We ran r2SCAN on Ge on Si's site next to a vacancy of O in alpha-quartz SiO2 (space group P3221) (charge 0) and found that its Bader partial charge q on one silicon atom lying 4.4 Å from the defect center is 3.26 e.

We ran r²SCAN on r²SCAN+rVV10 geometries on a surface Si atom (bonded to 3 Si, and to Cl of the adsorbate; 1.5 Å below the adsorbate-free surface's top heavy atom) beside reacted AlCl3 (split into AlCl2F (with F from the slab, on F) and Cl (on Si)) on dimerized Si(100) (2×1) with a monolayer of F, one on each dimer atom (adsorbed at an areal density of 0.85/nm²) (remark: other products may be lower) and found that its Bader charge on Si in the ground state is 0.64 e and its Bader charge on Si in the core-hole state, including the charge of the hole is -0.56 e.